Simulation summary

Within LAK on r2SCAN geometries, ZnO:Nb (P63mc, [Nb] = 2.6×10²¹ cm⁻³, 6.25% of Zn sites) (without spin-orbit coupling, periodic arrangement of neutral dopant atoms, undoped bulk r2SCAN cell dimensions) (remark: not checked against measurements) is found to have a Fermi level above the conduction band edge (undoped host with as many electrons in jellium) of 1.746 eV. heavily Sb-doped Si₃Ge (P-4m2) with 6.25% substitution on the Ge sublattice (7.5×10²⁰ cm⁻³) (ordered-alloy model without spin-orbit coupling, periodic arrangement of neutral dopant atoms, undoped bulk r2SCAN cell dimensions) was studied in DFT (r2SCAN) (remark: not checked against measurements; the sampled k-points may miss some valleys), where its Fermi level above the conduction band edge equals 0.454 eV. crystalline InGaZnO₄ (R3m) at a substitutional Si doping level of 3.1×10²¹/cm³ (Ga-site fraction 25%) (ordered uncharged dopants in a crystal with separate gallium and zinc layers, r2SCAN-optimized lattice of the undoped material, spin-orbit effects ignored) was studied in DFT (r2SCAN) (remark: not checked against measurements), where its Fermi level above the conduction band edge (undoped host with as many electrons in jellium) equals 1.997 eV. Within LAK on r2SCAN geometries, Br-doped SnO₂ (P42/mnm, 3.12% of O sites substituted, 1.7×10²¹ cm⁻³) (periodic array of neutral dopants, at the undoped r2SCAN lattice, site symmetry m, no spin-orbit coupling) (remark: not checked against measurements; another form is close in energy, and other methods may prefer it) is found to have a Fermi level above the conduction band edge of 1.493 eV. N-doped 4H-SiC (P6₃mc, 1.56% of C sites substituted, 7.6×10²⁰ cm⁻³) (ordered array of neutral impurities on quasi-cubic (k) sites, 4 nearest-neighbor Si, pure host's r2SCAN lattice, local symmetry 3m, spin-orbit coupling neglected) was studied in LAK on r2SCAN geometries (remark: not checked against measurements; another form is close in energy, and other methods may prefer it), where its Fermi level above the conduction band edge (undoped host with as many electrons in rigid bands) equals 0.284 eV and its density of states at the Fermi level (undoped host with as many electrons in rigid bands) equals 5.8e+21 per eV per cm³. GaN:Si (P63mc, [Si] = 2.7×10²¹ cm⁻³, 6.25% of Ga sites) (without spin-orbit coupling, periodic arrangement of neutral dopant atoms, undoped bulk r2SCAN cell dimensions) was studied in HSE06 on r2SCAN geometries (remark: not checked against measurements), where its Fermi level above the conduction band edge (undoped host with as many electrons in rigid bands) equals 1.897 eV and its density of states at the Fermi level (undoped host with as many electrons in rigid bands) equals 3.6e+21 per eV per cm³. Bi-substituted SiGe (F-43m, 3.12% Bi occupancy on the Ge site, 7.3×10²⁰ cm⁻³) (ordered-alloy model without spin-orbit coupling, periodic arrangement of neutral dopant atoms, undoped bulk r2SCAN cell dimensions) was studied in LAK on r2SCAN geometries (remark: not checked against measurements), where its Fermi level above the conduction band edge (undoped host with as many electrons in rigid bands) equals 0.226 eV and its density of states at the Fermi level (undoped host with as many electrons in rigid bands) equals 5.1e+21 per eV per cm³. Within HSE06 on r2SCAN geometries, Ge:Te (Fd-3m, 3.12 at.% substitutional, N_Te = 1.4×10²¹ cm⁻³) (periodic dopants in charge state q = 0, undoped lattice parameters from r2SCAN, w/o SOC, CB edge taken as E_c(L)) (remark: not checked against measurements; the sampled k-points may miss some valleys) is found to have a Fermi level above the conduction band edge (undoped host with as many electrons in jellium) of 0.647 eV. Ta-doped InGaZnO₄ (R3m, 6.25% of Ga sites, 7.7×10²⁰ cm⁻³) (ordered uncharged dopants in a crystal with separate gallium and zinc layers, r2SCAN-optimized lattice of the undoped material, spin-orbit effects ignored) was studied in LAK on r2SCAN geometries (remark: not checked against measurements), where its Fermi level above the conduction band edge equals 1.351 eV. β-Ga₂O₃ (C2/m) with 8.33% Zr occupancy of the Ga sublattice (N_Zr = 3.2×10²¹ cm⁻³) (periodically repeated neutral dopants, site with 6 O neighbors, r2SCAN lattice constants of the pristine host, no SOC) was studied in LAK on r2SCAN geometries (remark: not checked against measurements), where its Fermi level above the conduction band edge (undoped host with as many electrons in jellium) equals 1.889 eV. Sn-substituted GaAs (F-43m, 1.56% Sn occupancy on the Ga site, 3.4×10²⁰ cm⁻³) (without spin-orbit coupling, periodic arrangement of neutral dopant atoms, undoped bulk r2SCAN cell dimensions) was studied in DFT (r2SCAN) (remark: not checked against measurements; the Fermi level is uncertain; the sampled k-points may miss some valleys), where its Fermi level above the conduction band edge equals 0.625 eV. β-Ga₂O₃ (C2/m) with 5.56% F occupancy of the O sublattice (N_F = 3.2×10²¹ cm⁻³) (charge-neutral periodic doping, site bonded to 3 gallium atoms (1 tetrahedral), cell fixed to the undoped r2SCAN lattice, dopant site symmetry m, no spin-orbit interaction) was studied in LAK on r2SCAN geometries (remark: not checked against measurements; another form is close in energy, and other methods may prefer it), where its Fermi level above the conduction band edge (undoped host with as many electrons in jellium) equals 1.889 eV. Within TASK on r2SCAN geometries, ZnO (P63mc) with Ge on 2.08% of the Zn sites (8.8×10²⁰ cm⁻³) (periodic array of neutral dopants, at the undoped r2SCAN lattice, no spin-orbit coupling) (remark: not checked against measurements) is found to have a Fermi level above the conduction band edge (undoped host with as many electrons in jellium) of 1.419 eV. crystalline InGaZnO₄ (R3m) at a substitutional Sb doping level of 1.4×10²¹/cm³ (Zn-site fraction 11.1%) (ordered uncharged dopants in a crystal with separate gallium and zinc layers, r2SCAN-optimized lattice of the undoped material, spin-orbit effects ignored) was studied in HSE06 on r2SCAN geometries (remark: not checked against measurements), where its Fermi level above the conduction band edge (undoped host with as many electrons in rigid bands) equals 1.329 eV and its density of states at the Fermi level (undoped host with as many electrons in rigid bands) equals 2e+21 per eV per cm³. 4H-SiC (P63mc) with P on 0.781% of the C sites (3.8×10²⁰ cm⁻³) (periodic array of neutral dopants, site beside 4 Si (quasi-cubic), at the undoped r2SCAN lattice, site symmetry 3m, no spin-orbit coupling) was studied in TASK on r2SCAN geometries (remark: not checked against measurements; another form is close in energy, and other methods may prefer it), where its Fermi level above the conduction band edge equals 0.232 eV. P6_3mc GaN with a substitutional Sn_Ga concentration of 6.1×10²⁰ cm⁻³ (1.39% of Ga sites) (without spin-orbit coupling, periodic arrangement of neutral dopant atoms, undoped bulk r2SCAN cell dimensions) was studied in LAK on r2SCAN geometries (remark: not checked against measurements), where its Fermi level above the conduction band edge (undoped host with as many electrons in jellium) equals 0.931 eV.